Computed values

Q: What does PBEsol give for Ga₂YLa [Amm2, #38]?
A: The lowest optical phonon at the zone centre (negative if imaginary) is 85.90 cm⁻¹, the electron-phonon coupling constant λ is 0.407 and the electrons' mean free path at 300 K is 3.397 nm.